According to SOGGA11, trigonal CuZnPt7 [P312] has a cell volume per atom of 14.8 A^3/atom.